[r2SCAN+rVV10] Ca3Zn2Sb4 in C2/m: N(E_F) including spin-orbit coupling = 0.16 per eV per atom
[r²SCAN] MgZrZn4 in P6/mmm: average atomic basin volume of magnesium from Bader analysis = 6.6 Å³, average atomic basin volume of zirconium from Bader analysis = 15.6 Å³, average atomic basin volume of zinc from Bader analysis = 19.6 Å³
[r2SCAN+rVV10 shifted to the HSE06 gap] KTlPdBr6 in C2: refractive index at 40° from [001] at a wavelength of 589 nm = 2.05, n(589 nm) at 50° from the a axis = 2.35, refractive index at 589 nm for light polarized along b = 2.44
[r²SCAN] SrPt2Zn2 in I4/mmm: bulk-to-shear modulus ratio = 2.59, v_l = 3.81 km/s, shear wave velocity = 1.92 km/s, Debye-averaged speed of sound = 2.16 km/s, Debye characteristic temperature = 239 K, κ_min = 0.59 W/(m K)